First-principles data

crystal, symmetry, theory, theoretical band gap Eg [eV]
orthorhombic MgHg2Te3, "Cmc21, No. 36", HSE06, 1.1